Simulation summary

Q: What does rev-vdW-DF2 give for the band of the W-O stretch of O bonded to Ga and W (mixed with the Ga-O stretch of O bonded to Ga and W; one mode per cell) at the reacting site before the step O-WF5* + H2O → O-WF4(OH)* + HF (earlier: WF6 binds at O-H and loses F as HF) on amorphous InGaZnO4 with a surface OH density of 6.9 nm⁻² (slab model with a cell area of 1.2 nm²) (remark: not checked against measurements; one small patch, and a learned potential made the glass)?
A: The IR band intensity per simulation cell (electric field along the surface normal) is 33 km/mol.

Q: What does rev-vdW-DF2 give for atomic O adlayer on Al/Ru-terminated RuAl(110) (periodic surface cell of 1.01 square nanometres) (remark: not checked against measurements; the surface itself rearranges)?
A: The E_form per adsorbate (mean, 9.9 nm⁻², O2(g) reference) is -3.13 eV and the E_form per adsorbate (mean, 11.8 nm⁻², O2(g) reference) is -3.12 eV.

Q: What does PBEsol on HSE06 geometries give for the Si(Hf)-Ti(Hf) associate in hafnium oxide (Pca2_1) (charge +1, spin 1/2, about C1 symmetry, nucleus: O with 1 Si at 1.86 Å and 2 Hf at 2.08 to 2.21 Å, 2.27 Å from the atom with the most spin) (remark: a lower, rearranged state exists; the electron may be partly the host's own)?
A: The isotropic hyperfine parameter a for ¹⁷O is -30.2 MHz, the uniaxial hyperfine constant b of the oxygen-17 nucleus (A∥ = a + 2b) is -41.5 MHz, the ¹⁷O quadrupolar coupling constant C_Q is -2.99 MHz and the integrated spin magnetization in the atom's Voronoi volume is 0.261 electrons.

Q: What does r2SCAN with half a core hole give for an O atom (neighbours Zn at 1.91 Å (which has 4 O), Zn at 2.00 Å (5 O), In at 2.11 Å (6 O), Zn at 2.40 Å (5 O)) in In-Zn-O in the amorphous phase (In:Zn at. ratio 1:2) (sample 3, generated by quenching, no defect introduced, smeared by 1 eV, energy axis anchored to the peak position measured for ZnO) (remark: not checked against measurements; a learned potential made the glass)?
A: The O K-edge absorption cross section at the 1st of 2 peaks is 1.06 Mb and the O K-edge XAS peak cross-section (peak 2 of 2) is 1.13 Mb.

Task: estimate the PBEsol on r2SCAN geometries result for the recoil ejection of GeCl2 from the surface of initially bare Ge(100), with buckled dimers (p(2×2)), then modified (added Cl: 12.5 per nm²) (kick along the outward normal to the group GeCl2 as a whole, which has 2 Ge-Ge bonds to the surface and whose Ge lies 1.46 Å below the highest atom, 1.28 nm² cell at 0 K) (remark: the same calculation in r2SCAN missed its lab check on differences between elements' cohesive energies).
Answer: neutral GeCl2 removal energy at frozen geometry 2.15 eV

Task: estimate the rev-vdW-DF2 result for HfCp2 adsorbed on Hf/N-terminated HfN(100) (remark: this method missed its lab check).
Answer: ΔE_f (vs. Hf(s), CH4(g), H2(g)) 8.98 eV

Task: estimate the r2SCAN on HSE06 geometries result for the As(N)-Sc(Ga) associate in wurtzite gallium nitride (P6_3mc) (charge +2, spin 1, about Cs symmetry, nucleus: Ga with 3 N at 1.89 to 1.91 Å and 1 As at 2.39 Å, 2.39 Å from the atom with the most spin).
Answer: ⁶⁹Ga quadrupolar coupling constant C_Q 42.7 MHz and integrated spin magnetization in the atom's Voronoi volume 0.050 electrons

Task: estimate the HSE06 result for N on O's site next to Si on Zr's site in monoclinic ZrO2 (P21/c) (charge +2, spin 1/2, on the O site with 3 Zr at a mean 2.09 Å, about C1 symmetry, nucleus: O with 3 Zr at 2.05 to 2.13 Å, 2.66 Å from the atom with the most spin).
Answer: principal component of A(¹⁷O) with the smallest absolute value -9.74 MHz, ¹⁷O principal hyperfine coupling constant (middle by magnitude) -9.80 MHz, oxygen-17 hyperfine interaction tensor eigenvalue farthest from zero -19.1 MHz and core-polarization contribution to the ¹⁷O isotropic hyperfine coupling constant 2.12 MHz

Task: estimate the ωB97M-V/SMD//B3LYP-D4 result for the third transition state in the aqueous cleavage of the Sc-O bond of Sc(OH)2(H2O)-OSi(OH)3 (a cluster model of a silicate of Sc) by F⁻ (3 further explicit waters, etchant at 1 mol/L, a path on which the metal first binds the new group; at this point: Sc-O breaks).
Answer: Wiberg index of the scissile Sc–O bond to the leaving group 0.07, IAO partial charge of the central Sc 1.39 e and leaving O atom charge (IAO) -0.89 e

Task: estimate the RPBE//rev-vdW-DF2 result for Me-amd adsorbed on Ru(10-15) precovered with 23.6 B per nm² (1.69 nm² cell, Me-amd: N,N'-dimethylacetamidinate) (remark: the same calculation in rev-vdW-DF2 missed its lab check on clean surfaces; the search may have missed a lower arrangement of the layer; the clean surface's cell may differ in width).
Answer: weakening of adsorption relative to the clean surface (positive if weaker) -1.01 eV

Q: What does ωB97X-D3(BJ) give for gaseous SbCl3(py)⁺ (doublet, cation of: trichloro(pyridine)antimony)?
A: The highest Cl Hirshfeld spin population is 0.30 and the Hirshfeld spin density on the pyridine ligand is 0.01.

Q: What does r2SCAN+rVV10 give for the reaction Zr-O + NH3 → Zr-NH2 + H-O of one molecule with one Zr-O bond in Zr2Al2O7 in the amorphous state (representative Zr–O bond of 2.02 Å, attacked Zr 7-coordinated by O, leaving O bonded to 1 Al and 2 Zr at 106° and 121° to the bond, product state) (remark: a learned potential made the glass; other bonds change too; the attacked bond doesn't fully break)?
A: The QTAIM charge of the attacked Zr center is 2.66 e, the leaving O Bader charge is -1.42 e, the Bader charge of the nitrogen from the molecule is -1.47 e and the QTAIM charge of the transferred H atom is 0.64 e.

Task: estimate the PBEsol result for the band of the bend of OH bonded to Si (mixed with the Si-O stretch of OH bonded to Si; motion of the slab's own bonds; the 3rd highest in wavenumber of 3 such; one mode per cell) at the reacting site after the step O-H* + Mo(NtBu)2(NMe2)2 → O-Mo(NtBu)2(NMe2)* + HNMe2 on low-cristobalite SiO2(101) (single-silanol coverage: 4.9 nm⁻²) (slab model with a cell area of 1.6 nm²) (remark: not checked against measurements; the product may have lower forms).
Answer: IR band intensity per simulation cell (electric field along the surface normal) 51 km/mol

Q: What does LC-ωPBE-D3(BJ)/SMD//B3LYP-D4 give for the reaction of the silicon oxynitride model cluster Si(OSiH3)(NH2)2-NHSiH3 with H3PO4 and H3O⁺ in water to break the Si–N bond (3 extra explicit H2O, [preassociated etchant] = 1 M, associative mechanism) (remark: this method missed its lab check; probably overstates the barrier, as another protonated group would leave first; ωB97M-V's Si-N barriers are far below those from measured etch rates)?
A: The overall free-energy barrier ΔG‡ (25 °C, largest climb from the reactants or any earlier minimum) is 42.3 kJ/mol and the log10(k_Eyring/s⁻¹) per bond at 25 °C with 1 mol/L pre-associated etchant is 5.4.

Task: estimate the DD-PBE0 on HSE06 geometries result for the Si(Al)-V(N) associate in wurtzite aluminum nitride (charge -1, spin 1/2, about Cs symmetry, nucleus: Al with 3 N at 2.00 to 2.01 Å, with the most spin) (remark: the isotropic part lacks core polarization).
Answer: isotropic ²⁷Al HFCC 48.1 MHz and ²⁷Al dipolar hyperfine coupling b (A_∥ = a_iso + 2b) 12.0 MHz

Task: estimate the G0W0@ωB97X-D3(BJ)//ωB97X-D3(BJ) result for gaseous AlH(OSiH3) (name: hydrido(siloxo)aluminium) (remark: not checked against measurements).
Answer: negative of the energy of occupied level 1 relative to vacuum, counted from the highest, degenerate levels grouped 8.2 eV, negative of the energy of occupied level 2 relative to vacuum, counted from the highest, degenerate levels grouped 11.7 eV, negative of the energy of occupied level 3 relative to vacuum, counted from the highest, degenerate levels grouped 12.2 eV, negative of the energy of occupied level 4 relative to vacuum, counted from the highest, degenerate levels grouped 13.0 eV, negative of the energy of occupied level 5 relative to vacuum, counted from the highest, degenerate levels grouped 13.8 eV and negative of the energy of occupied level 6 relative to vacuum, counted from the highest, degenerate levels grouped 15.5 eV